* Mg2PdAl [P63/mmc]: DFT (r2SCAN) L* value 83, CIELAB red-green coordinate a* -3, color parameter b* 12, CIELAB chroma C* 13